Calculated properties

r²SCAN+rVV10 with HSE06 band edges predicts that an InNbO4(010) [P2/c]/ZnO(10-10) [P6_3mc] junction has a VBO (InNbO4 − ZnO) of -1.02 eV and a CBO (InNbO4 − ZnO) of 1.32 eV.